We ran LAK on r²SCAN geometries on an In atom (bonded to 5 O; 3.82 Å from the defect) at an O vacancy holding one H (charge +1; as H on metal; the missing O was bonded to 4 Zn; nearest metals Zn at 1.9 Å, Zn at 2.0 Å, Zn at 2.0 Å, Zn at 3.0 Å and Zn at 3.5 Å) in amorphous In-Zn-O with In:Zn = 1:3 (remark: such values missed their lab check, which had only other elements; a learned potential made the glass; the sign means little, as η is near 1) and found that its quadrupole coupling constant C_Q of ¹¹⁵In is 295 MHz. We ran r²SCAN on HSE06 geometries on a complex of oxygen-site fluorine and silicon-site phosphorus in zircon-type HfO₄Si (charge +1, spin 1/2, about Cs symmetry, nucleus: P with 3 O at 1.54 Å, part of the defect and with the most spin) (remark: this charge is never the stable one; the isotropic part lacks core polarization) and found that its isotropic component of the phosphorus-31 hyperfine tensor is 2475 MHz and its b(³¹P) (A∥ = a + 2b) is 170 MHz. When the band of the bend of OH bonded to Si (mixed with the Si-O stretch of OH bonded to Si; the 4th highest in wavenumber of 4 such; one mode per cell) at the reacting site after the step O-Ru(C5H5)* + HCOOH → O-Ru(O2CH)* + CpH (earlier: RuCp2 binds at O-H and loses Cp as CpH) on hydroxylated (101) face of α-cristobalite SiO₂ with 4.9 OH nm⁻² present as single silanols (cell covering 1.6 square nanometres) is calculated with r²SCAN+rVV10 (remark: the product may have lower forms), the proportion of the band due to the named motion is 66 %. When one S atom on free-standing monolayer h-BN with a single B vacancy whose 3 rim atoms are replaced by O is calculated with RPBE-D3(0) on r²SCAN+rVV10 geometries (remark: barely checked against measurements), the energy released on binding the free atom at its most stable site is 0.74 eV and the ΔE vs a pristine-sheet adatom (deepest site) is -0.02 eV. When a Si dangling bond (backed by three Si) near the interface of HfO2 on Si(001) (0.7 Å into the Si from interface 2, the lower (001) face of Si against HfO2, total charge 0, reaction: Si-H → bare Si + H on a nearby anion) is calculated with HISS + transition-state theory with a kT/h prefactor (remark: one path at one site in one model; the same calculation in HSE06 missed its lab check), the log10(k_forward [s⁻¹]), ZPE included, at 125 °C is -4.6 and the log10(k_forward [s⁻¹]), ZPE included, at 400 °C is 2.8. When an O atom (neighbours Ga at 1.97 Å (which has 5 O), In at 2.13 Å (6 O), In at 2.13 Å (6 O), In at 2.60 Å (5 O); 2.71 Å from the defect) at an O vacancy holding two H (charge 0; as two H on metals; the missing O was bonded to 4 In; nearest metals In at 2.1 Å, In at 2.2 Å, In at 2.4 Å, In at 2.6 Å and In at 3.8 Å) in a-In–Ga–Zn–O with cation ratio In:Ga:Zn = 3:1:1 is calculated with r²SCAN ΔSCF (remark: not checked against measurements; a learned potential made the glass; the structure isn't a minimum in HSE06), the oxygen 1s core-level binding energy minus its mean value in the film without defects is -0.41 eV. When Cl at the Σ3 (112)[11̄0] symmetric tilt grain boundary (coherent twin) in bcc W (substituted for W, areal solute concentration 8.13 atoms/nm²) is calculated with LAK + Landauer transport (remark: the same calculation in r2SCAN missed its lab check on pure metals' clean boundaries; the solute changed the boundary's structure; may not be converged), the increase in resistance-area product over the clean boundary is 1.26 fΩ m², the area-specific resistance is 2.37 fΩ m², the average electron reflection coefficient is 63.4 % and the conductance per area from the Landauer formula is 0.2680 ×10¹⁵ S/m². When Sn substituting for Ni at the Σ3 (111)[1-10] symmetric tilt grain boundary in CsCl-type NiAl (3.52 solute atoms per nm²) is calculated with PBEsol + Landauer transport (remark: the same calculation in r2SCAN missed its lab check on pure metals' clean boundaries; may not be converged), the increase in resistance-area product over the clean boundary is 0.4 fΩ m², the area-specific resistance is 1.08 fΩ m², the average electron reflection coefficient is 53.9 % and the conductance per area from the Landauer formula is 0.4996 ×10¹⁵ S/m². When the reaction SiH4(g) + H* → SiH3* + H2(g) (exchange with a surface group; the molecule's Si atom gives one of its own H atoms to the leaving group, and takes the surface's) at a surface Sn atom next to Ge on H-terminated Ge(001)-(2×1) (cell cross-section 2.56 nm² parallel to the surface) is calculated with ωB97M-V//r²SCAN+rVV10 with a CCSD(T) cluster correction (remark: not checked against measurements), the adsorption energy prior to reaction, negative for binding is -0.26 eV, the E(separated products) − E(separated reactants) is -0.31 eV, the reaction energy from separated reactants to adsorbed products, before desorption is -0.38 eV and the energy needed to release the adsorbed product into the gas phase is 0.07 eV. We ran r²SCAN+rVV10//rev-vdW-DF2 on the elementary step CH₂CH* → CH₂C* + H* at the Si/Ti-terminated (0001) surface of Ti₅Si₃ (remark: not checked against measurements; run without spin, with rev-vdW-DF2's change with spin added; the program warned about an electronic state; an adsorbed atom has sunk below the surface) and found that its energy of reaction with all species adsorbed separately is -1.00 eV. When a vacuum-separated ZrO₂ (001) slab containing 2 cation planes and constructed from the non-centrosymmetric orthorhombic structure (space group Pca2_1) (polar axis along c, 2 H₂O adsorbed on each surface per 27 Å² cell) is calculated with r²SCAN+rVV10 (remark: not checked against measurements; it may have no barrier to the lower form; only metastable), the mean cation Bader charge Q_B in cation layer 1 from the positively polarised surface is 2.69 e and the mean cation Bader charge Q_B in cation layer 2 from the positively polarised surface is 2.71 e. We ran PBEsol ΔSCF on r²SCAN+rVV10 geometries on a surface Pt atom (bonded to 9 Pt, and to Si of the adsorbate; 0.1 Å above the adsorbate-free surface's top heavy atom) beside reacted SiH4 (split into SiH (on Pt) and 3 × H (on Pt)) on bare Pt(111) (coverage 0.94 per nm²) (remark: its lab check passed, but had no case like this; other products may be lower) and found that its Pt 4f7/2 BE (vs. E_F, one-point calibration to experiment) is 71.38 eV and its Pt 4f7/2 binding energy shift relative to the substrate peak is 0.32 eV. We ran RPBE//rev-vdW-DF2 on the reaction SiH3Cl* → SiH3* + Cl* on Si-terminated tetragonal MoSi2(112) precovered with 3.6 (Cp) per nm² (1.65 nm² of surface per periodic cell) (remark: the layer rearranges into a higher form than its reference, and a lower one may exist; the barrier may be too high, as the path starts above the reactants' lowest state; the search may have missed a lower arrangement of the layer) and found that its reverse activation barrier from the separately adsorbed products is 1.51 eV. We ran RPBE//r²SCAN+rVV10 on the reaction I(g) → I(surface) on I-covered Ge(100) at 3.1 I atoms/nm², starting from the clean p(2×2) buckled-dimer surface (simulation cell with a 1.28 nm² cross-section parallel to the surface) (remark: r2SCAN+rVV10 missed its lab check on metals) and found that its mean energy change of the reaction on going from zero to this coverage is -2.16 eV. When an O atom (bonded to 3 In and 1 Ga; to 2 In and 1 Ga without the defect; 2.87 Å from the defect) at interstitial H (charge +1; as a hydroxyl; nearest metals Zn at 2.2 Å, Zn at 2.4 Å, In at 2.6 Å, Zn at 2.6 Å and Ga at 2.9 Å) in a-In–Ga–Zn–O with cation ratio In:Ga:Zn = 1:3:2 is calculated with LAK on r²SCAN geometries (remark: such values missed their lab check; a learned potential made the glass), the NQCC C_Q for ¹⁷O is -3.06 MHz. When an O vacancy with added H near the interface of amorphous Al2O3 on amorphous SiO2 (1.2 Å into the amorphous Al2O3 from interface 2) is calculated with r2SCAN meta-GGA (remark: one site in one model; a lower structure may be missing; the passivant doesn't stay bonded at the defect; includes a wider rearrangement of the stack; not checked against measurements), the E_bind of H (isolated-atom reference, positive = stable against loss of the atom), same charge +2 with and without the atom is 1.43 eV. We ran RPBE on r²SCAN+rVV10 geometries on a shorted capacitor of polar (Pca21) Hf0.5Zr0.5O2 (001) between Si-ended CoSi2(001) electrodes (8 cation planes thick, ordered alloy, fluorite-type CoSi2 strained to fit the film, abrupt single-domain model, polarization counted from cubic fluorite, with 1/2 O removed and 1/2 N added for each outermost cation at its top interface, at the top electrode) (remark: the same calculation in r2SCAN+rVV10 missed its lab check; the electrode is strained by up to 5.1%; includes any change in the interface's bonding) and found that its switching-induced shift of the electron injection barrier (P away from minus toward the electrode) is -0.50 eV. When the etch step *OH + *OH → *O + H2O(g) (H2O forming from OH and a neighbouring OH; once the site has reacted with 2 HBr) on RuO₂(110) at zero adsorbate coverage (simulation cell with a 1.18 nm² cross-section parallel to the surface) is calculated with r²SCAN+rVV10 (remark: r2SCAN+rVV10's magnetism here may be an artefact; the initial surface may have a lower form), the ΔZPE‡ is -0.16 eV and the zero-point energy correction to the reaction energy, products separated is -0.15 eV. When PtF₆ adsorbed on Si-terminated PtSi(011) (axes b < a < c) precovered with 17.7 Pt per nm² (1.58 nm² of surface per periodic cell) is calculated with rev-vdW-DF2, the total net Bader charge summed over the adsorbate atoms is -1.33 e, the ΔΦ (after minus before adsorption) is 1.62 eV and the highest-frequency harmonic mode of the adsorbate is 618 1/cm. We ran rev-vdW-DF2 on r²SCAN+rVV10 geometries on one He atom on free-standing graphene with a divacancy whose 4 rim atoms each carry one H (remark: r2SCAN+rVV10 missed its lab check on the few such cases measured) and found that its physical adsorption energy (negative = energetically favorable) is -0.026 eV. We ran LAK on r²SCAN geometries on a Ga atom (bonded to 4 O; 3.85 Å from the defect) at an O vacancy holding one H (charge -1; as H on metal; the missing O was bonded to 1 Ga and 3 Zn; nearest metals Zn at 1.6 Å, Zn at 2.2 Å, Zn at 2.2 Å, Ga at 2.3 Å and Zn at 3.3 Å) in amorphous Ga-Zn oxide (Ga:Zn = 1:5) (remark: such values missed their lab check; a learned potential made the glass; it may ionize in a larger cell; metals trap two of the electrons, and in HSE06 such forms are almost never as stable as charge +1) and found that its ⁷¹Ga quadrupolar coupling constant C_Q is -7.9 MHz. When the recoil ejection of ZnCl from the surface of (101̄0) facet of wurtzite-structure ZnO, bare before replacement of O by 2 Cl at 0.7 nm⁻² (7.225 eV recoil along the outward surface normal applied to ZnCl as a unit, bridging ligands included, 2 Zn-O, 1 Zn-Cl and 1 Cl-Zn surface bonds, Zn 1.71 Å beneath the topmost atom, 1.34 nm² supercell, T = 0 K, single MD trajectory, fragment taken as the kicked atoms with any ligands carried along, less any that detached) is calculated with r²SCAN molecular dynamics (remark: may be off, as the trajectory didn't conserve energy well), the Δz(t = 15.16 fs) of the outgoing fragment is 0.55 Å, the Δz(t = 31.61 fs) of the outgoing fragment is 1.07 Å, the Δz(t = 49.61 fs) of the outgoing fragment is 1.56 Å, the Δz(t = 70.61 fs) of the outgoing fragment is 2.01 Å, the Δz(t = 103.6 fs) of the outgoing fragment is 2.52 Å and the Δz(t = 157.6 fs) of the outgoing fragment is 3.01 Å. When gaseous RuCpMe(CO)2 (name: dicarbonyl(cyclopentadienyl)(methyl)ruthenium) is calculated with G0W0@ωB97X-D3(BJ)//ωB97X-D3(BJ) (remark: not checked against measurements), the ionization energy of occupied level 7, counted from the highest, degenerate levels grouped is 13.2 eV, the ionization energy of occupied level 8, counted from the highest, degenerate levels grouped is 13.7 eV, the ionization energy of occupied level 9, counted from the highest, degenerate levels grouped is 14.2 eV, the ionization energy of occupied level 10, counted from the highest, degenerate levels grouped is 14.5 eV, the ionization energy of occupied level 11, counted from the highest, degenerate levels grouped is 15.2 eV and the ionization energy of occupied level 12, counted from the highest, degenerate levels grouped is 15.5 eV. When Re-doped 2H-WSe₂ (P63/mmc) with 2% of W sites substituted (3.2×10²⁰ cm⁻³) (bulk layered crystal, periodic neutral dopants, undoped r2SCAN+rVV10 lattice, site symmetry mm2, no SOC) is calculated with r²SCAN on r²SCAN+rVV10 geometries (remark: not checked against measurements; another form is close in energy, and other methods may prefer it), the calculated mean energy of the majority-spin in-gap impurity band above the valence band maximum is 0.84 eV, the calculated bottom of the majority-spin impurity band in the band gap, measured from the valence band maximum is 0.78 eV, the calculated height of the majority-spin in-gap dopant band top above the VB edge is 0.87 eV, the electron filling of the in-gap majority-spin dopant band is 100 %, the proportion of the impurity-induced majority-spin gap states residing on rhenium is 31 % and the degree of localisation of the majority-spin in-gap impurity band on the atoms neighbouring Re is 13 %.